First-principles data

* SiO<sub>2</sub>/Si(111), Si atom (bonded to 1 H at 1.70 Å and 4 Si at 2.33 to 2.53 Å; bonded to the added H; 7.9 Å into the Si from the interface) at interstitial H (charge -1; 8.5 Å into the Si from the interface) in a stack: r2SCAN ΔSCF on HSE06 geometries (remark: atoms' shifts narrowly missed their lab check; one small model of the interface; the frozen core made Si's shifts 12% too large in test molecules) ΔBE (Si 2p, same atom, with defect minus without) -0.51 eV
* 4H-SiC/SiO<sub>2</sub> heterostructure formed on the polar faces, Si atom (bonded to 3 C at 1.87 to 1.90 Å and 1 S at 2.27 Å; bonded to the added S; 0.8 Å into the 4H-SiC from the interface at the Si face (0001) of 4H-SiC) at a Si dangling bond (backed by three C) with added SH (charge 0; 0.8 Å into the amorphous SiO2 from the interface at the Si face (0001) of 4H-SiC) in a stack: HSE06 ΔSCF (remark: atoms' shifts narrowly missed their lab check; one small model of the interface; the frozen core made Si's shifts 12% too large in test molecules) ΔBE (Si 2p, same atom, with defect minus without) 0.98 eV